At the LAK level, tetragonal LaLuV2O8 (lanthanum lutetium vanadium oxide) (I-4m2, #119) (remark: doubtful: it includes the strain energy of another functional's geometry) shows a mixing energy relative to LaVO4 and LuVO4 in the I41/amd structure of 30.95 meV/atom.
At the BEEF-vdW level, Hg4Zn2S3Se3 (P3m1) shows an atomic volume of 27.2 Å3/atom.
At the PBEsol level, rhombohedral Hf2ZrC2 (hafnium zirconium carbide) (R-3m, #166) (remark: without LO-TO splitting) shows a maximum zone-center phonon frequency (no LO-TO splitting) of 582 cm^-1.
At the r²SCAN level, monoclinic Sr2RuZnO6 (strontium ruthenium zinc oxide) (C2/m, #12) shows an atomic volume of 12.2 Å3/atom.